Calculated properties

rock-salt TiC [Fm-3m]
functional: revTPSS
total magnetic moment per atom: 0.0 Bohr magnetons per atom

Mn4Co3 [I4/mmm], j: 0.38, double counting: fixed, bands: pbesol, kelvin: 600
functional: PBEsol+DMFT at 600 K with J = 0.38 eV and a fixed double counting, paramagnetic
Eg (DMFT, paramagnetic): 0.0 eV
mass enhancement m*/m from DFT+DMFT: 1.90
Sommerfeld parameter γ per f.u. in dynamical mean-field theory (DMFT): 110.2 mJ/(mol K²)
maximum persistent local magnetic moment along one axis in the paramagnetic state (DMFT): 1.04 Bohr magnetons
largest equal-time local moment ⟨m_z²⟩^(1/2) from dynamical mean-field theory (DMFT): 2.09 Bohr magnetons

Zn3Te2S [P3m1]
functional: HSE
calculated minimum direct band gap: 1.37 eV

rock-salt TiN
functional: r²SCAN
bulk modulus B0: 298 GPa
measured: bulk modulus = 325 GPa (cubic)